Compound  Symmetry  Functional  Result
C2LiO6Y  C2/c  DFT (r2SCAN)  heat of formation -2.31 eV atom⁻¹
CaLa4N4  I4/m  DFT (r2SCAN)  C16 -4.8 GPa
Br6InRbSn  P312  r2SCAN+rVV10  magnitude of e²qQ/h at the Br site 158 MHz; highest Br NQR frequency 88.5 MHz
AlMn3Pt12  P4/mmm  DFT (r2SCAN)  avg. Bader charge (Mn) 1.12 e; avg. Bader charge (Pt) -0.46 e; avg. Bader charge (Al) 2.19 e
AlNb5P2  I4/mcm  DFT (r2SCAN)  bulk resistivity times mean free path along the axis where the product is largest 16.6 ×10⁻¹⁶ Ω m²
Ni9Sn2Te  P4/mmm  DFT (r2SCAN)  Ni 3d PDOS at EF (states/eV/Ni atom) 0.67; Sn 5s PDOS at EF (states/eV/Sn atom) 0.014; Sn 5p PDOS at EF (states/eV/Sn atom) 0.19; Te 5s PDOS at EF (states/eV/Te atom) 0.034; Te 5p PDOS at EF (states/eV/Te atom) 0.67
N3Na4Tc  Cc  DFT (r2SCAN)  c-axis hole mass mh,c 1.3 m0; effective hole mass parallel to b 4.2 m0; hole effective mass perpendicular to the bc plane 44 m0
FeIrRh  I4mm  DFT (r2SCAN)  Vzz(Fe) -2.12 ×10²¹ V/m²; EFG asymmetry (Fe) 0.62; Vzz(Rh) -1.00 ×10²¹ V/m²; EFG asymmetry (Rh) 0.69